[r2SCAN molecular dynamics] hydroxylated monoclinic HfO2(001), with 7.6 bridging OH per nm², after adding 7.6 HF per nm², one impact of a neutral 25 eV Ar atom, incident along the normal, on a line that passes 1.80 Å from H 0.1 Å above the top and 0.96 Å from F 0.9 Å below the top, slab at 0 K (remark: not checked against measurements; a longer run might end differently; one trajectory, not a mean): count of broken slab bonds among the remaining atoms after relaxation = 10, number of bonds formed anew between the slab's remaining atoms, relaxed structure = 5
[r2SCAN molecular dynamics] bare Si0.5Ge0.5(100), with buckled dimers (p(2×2)), one impact of a neutral 15 eV Ar atom, incident along the normal, on a line that passes 0.80 Å from Ge at the top and 1.81 Å from Ge 1.5 Å below the top, slab at 0 K (remark: not checked against measurements; one trajectory, not a mean): count of broken slab bonds among the remaining atoms after relaxation = 0.00